Zn2SiGeN4 (Pc), biaxial ε_∥ = +2%, (001) plane; GGA-PBEsol; longest Zn bond length in the first coordination shell 2.071 Å; ε_zz (z normal to the (001) plane) -1.298 %
CdZn3O4 (Amm2); GGA-PBE; longest Zn bond length in the first coordination shell 2.062 Å
CaMgZn4As4 (P2/m), biaxial ε_∥ = -1.2%, (001) plane; GGA-PBEsol; longest Zn bond length in the first coordination shell 2.915 Å; ε_zz (z normal to the (001) plane) 0.780 %
Ti3Zn (Pmm2), biaxial ε_∥ = -0.75%, (001) plane; GGA-PBEsol; longest Zn bond length in the first coordination shell 2.878 Å; ε_zz (z normal to the (001) plane) 0.674 %
MgCdZn2O4 (Cm), -1.5% uniaxial strain along [010]; GGA-PBEsol; longest Zn bond length in the first coordination shell 2.021 Å; average Poisson strain 0.551 %
MnZnSe2 (C2/m), biaxial ε_∥ = -2%, (001) plane; GGA-PBEsol; longest Zn bond length in the first coordination shell 2.630 Å; ε_zz (z normal to the (001) plane) 1.911 %
ZnPtO3 (Cmcm); r²SCAN; longest Zn bond length in the first coordination shell 2.033 Å
Hg2Zn2SeTe3 (Pm), -1% biaxial strain in the (001) plane; GGA-PBE; longest Zn bond length in the first coordination shell 2.724 Å; ε_zz (z normal to the (001) plane) 0.691 %
Mg3ZnO4 (Pmmm), -3% uniaxial strain along [100]; GGA-PBEsol; longest Zn bond length in the first coordination shell 2.133 Å; average Poisson strain 0.676 %
zinc germanium nitride (P2_1/c), biaxial ε_∥ = +0.75%, (001) plane; GGA-PBEsol; longest Zn bond length in the first coordination shell 2.074 Å; ε_zz (z normal to the (001) plane) -0.535 %
ZnSiO3 (C2/m), -0.75% uniaxial strain along [010]; GGA-PBEsol; longest Zn bond length in the first coordination shell 2.002 Å; average Poisson strain 0.157 %
Zn3O2S (Imm2), at 3 GPa; GGA-PBE; longest Zn bond length in the first coordination shell 2.022 Å; volumetric strain -2.693 %
Ca2PtZn (Amm2), +0.8% uniaxial deformation along [010]; GGA-PBE; longest Zn bond length in the first coordination shell 2.570 Å; average Poisson strain -0.233 %
LaZn2 (Imma), at 2 gigapascals; r²SCAN; longest Zn bond length in the first coordination shell 2.745 Å; volumetric strain -3.923 %
Ba2ZnSb2 (Ibam), biaxial ε_∥ = -1%, (001) plane; GGA-PBEsol; longest Zn bond length in the first coordination shell 2.749 Å; ε_zz (z normal to the (001) plane) 0.431 %
HgZn3S4 (Pm), at 6 gigapascals; GGA-PBEsol; longest Zn bond length in the first coordination shell 2.298 Å; volumetric strain -6.838 %
Cd5ZnS5Se (P2), -3% uniaxial deformation along [001]; r²SCAN; longest Zn bond length in the first coordination shell 2.361 Å; average Poisson strain 1.252 %
MgZn5O6 (Cm), biaxial ε_∥ = +1.6%, (001) plane; GGA-PBE; longest Zn bond length in the first coordination shell 2.025 Å; ε_zz (z normal to the (001) plane) -1.547 %
zincospiroffite (Zn2Te3O8), biaxial ε_∥ = +3%, (001) plane; GGA-PBEsol; longest Zn bond length in the first coordination shell 2.245 Å; ε_zz (z normal to the (001) plane) -2.098 %
MnNiZn2Te4 (Pmm2), +1% biaxial strain in the (001) plane; GGA-PBE (remark: doubtful); longest Zn bond length in the first coordination shell 2.689 Å; ε_zz (z normal to the (001) plane) -1.273 %
MgZn3O4 (Amm2), -2% uniaxial strain along [010]; GGA-PBE; longest Zn bond length in the first coordination shell 2.047 Å; average Poisson strain 0.580 %
Hg2ZnTe3 (Imm2), biaxial ε_∥ = +1.5%, (010) plane; DFT-LDA; longest Zn bond length in the first coordination shell 2.653 Å; ε_zz (z normal to the (010) plane) -1.312 %
LaZnSn (Ima2), +1.6% uniaxial deformation along [010]; GGA-PBEsol; longest Zn bond length in the first coordination shell 2.729 Å
MgZnSn4O10 (Amm2); r²SCAN; longest Zn bond length in the first coordination shell 2.330 Å